Simulation summary

Calculations on the (100) surface of YSc2N3 (P21/m) (11.3 Å film) with hybrid DFT (HSE06) yield a conduction band minimum below the vacuum level of 2.50 eV.
Calculations on a neutral vacant Ca site in a sheet of Sr₂CaI₆ (supercell size: 45 atoms) with hybrid DFT (HSE06) yield an IP of 7.17 eV.
With DFT-PBEsol, we obtain for a (101)-oriented surface of Fe₂CoB₂ (P4/mbm, No. 127) (film thickness 5.0 Å) a magnetic moment of 0.85 μ_B/atom.
With DFT (r2SCAN), we obtain for Cu on the Ni site (site 1 of 4) in ScMn₃Ni₈ (P3m1, No. 156) (1 in every 24 substituted) an a-axis length of 4.729 Å, a c of 7.685 Å, an avg. dopant–NN distance (6 neighbors) of 2.370 Å and a relative change in volume per atom of 0.263 %.
Calculations on Bi on the Ga site (site 1 of 2) in gamma-GaSe (R3m, No. 160) (1 in every 14 substituted) with r²SCAN+rVV10 yield an energy of substitution of 2.20 eV.
With DFT (r2SCAN), we obtain for neutral antisite Hf on the Co sublattice (site 2 of 3) in Hf₃FeCo₂ (P3̄m1, No. 164) (supercell size: 36 atoms) an average DOS within approximately ±0.4 eV of the Fermi level of 0.530 states/eV per atom, a spin polarisation of the electronic states near the Fermi level of 39.53 %, a total spin magnetic moment of the cell of 13.8 μB and a highest spin moment of any atom of 1.322 μB.
Calculations on Bi substituting for Se (4-fold site) in CuBSe2 (C2/m) (1 in 16) with DFT (r2SCAN) yield an energy of substitution of 1.98 eV.
Calculations on a (010)-oriented surface of PbCdOCl₂ (P2₁/c, No. 14) (film thickness 12.1 Å) with hybrid DFT (HSE06) yield a conduction band minimum below the vacuum level of 3.28 eV.
With DFT (LDA), we obtain for a freestanding sheet of SnTeS₄ (C2/m, No. 12) (1 layer thick) a conduction band minimum below the vacuum level of 5.32 eV.
With WC, we obtain for neutral antisite Mg on the Y sublattice in MgY₂ScC (P4/mmm, No. 123) (vs. pure elements, 40 atoms/cell) (remark: doubtful: it includes the strain energy of another functional's geometry) an E_form of 1.14 eV.
With MVS, we obtain for the (100) surface of SrTaIr (P4/nmm) (4.5 Å film) (remark: doubtful) an average DOS within approximately ±0.2 eV of the Fermi level of 0.619 states/eV per atom.
With DFT (r2SCAN), we obtain for Pt on the Ir site in Sc₄Ir₂In (R3̄m, No. 166) (1 in every 8 substituted) an average DOS within approximately ±0.4 eV of the Fermi level of 0.530 states/eV per atom.
With r²SCAN+D3(BJ), we obtain for a freestanding sheet of Ca₂PbI₆ (P3̄1m, No. 162) (3 layers thick) a cleavage energy E_cl of 0.18 J/m².
Calculations on a (110)-oriented surface of MnRu₅Al₄ (P4/mmm, No. 123) (film thickness 8.4 Å) with DFT-PBEsol yield a magnetic moment of 0.27 μ_B/atom.
With DFT-PBEsol, we obtain for a neutral Au vacancy in Ca2AuO2Br (R-3m) (24-atom cell, from the pure elements) an E_form of 2.15 eV.
Calculations on the (11-20) surface of Cd3Zn2SSe4 (R3m) (4.1 Å film) with DFT-PBEsol yield a conduction band minimum below the vacuum level of 3.74 eV.